DFT results

NaLi2MoO4 (I-42m) | r2SCAN+rVV10 | magnetic moment per atom: 0.12 μ_B/atom
Au12MoCr2 (I4/m, no. 87) | PBEsol | magnetic moment per atom: 0.52 μ_B/atom
Ta2NiF12 (P-1, no. 2) | rVV10 | magnetic moment per atom: 0.13 μ_B/atom
MnCo2Ga3 (P4/mmm) | PBEsol | magnetic moment per atom: 0.39 μ_B/atom
Mn2Co4SiGe (P4/mmm), -1% biaxial strain in the (001) plane | r2SCAN | magnetic moment per atom: 1.25 μ_B/atom
Ga2Cu2Eu (P4/nmm, no. 129) | PBEsol+U | magnetic moment per atom: 1.44 μ_B/atom
ZnCuCoSr (R3m, no. 160), using the SrPdCuZn cell parameters | vdW-DF-cx | magnetic moment per atom: 0.14 μ_B/atom
Ir3Co4 (Immm), at 6 GPa | r2SCAN | magnetic moment per atom: 1.39 μ_B/atom